Calculated properties

Compound; Case; Theory; Remark; ¹⁷O quadrupolar coupling constant C_Q [MHz]; Asymmetry parameter of the nuclear quadrupole interaction
amorphous InGaZnO4 (cooled at 270 K/ps); "O atom (bonded to 1 In, 1 Ga and 2 Zn; 3.46 Å from the defect) at interstitial H (charge +1; as a hydroxyl; nearest metals Ga at 2.3 Å, Zn at 2.5 Å, Zn at 2.7 Å, In at 2.8 Å and In at 3.5 Å)"; r2SCAN; "such values missed their lab check; a learned potential made the glass; includes a lasting rearrangement of the glass"; 2.43; 0.48